First-principles data

Task: estimate the hybrid DFT (HSE06) result for SrSbS4 (P-1, triclinic) (remark: doubtful: it includes the strain energy of another functional's geometry).
Answer: formation energy -0.77 eV per atom

Task: estimate the SevenNet-0+D3(BJ) (machine-learned potential) result for Ca3PClBr2 (P4/mmm, tetragonal).
Answer: formation energy -2.03 eV per atom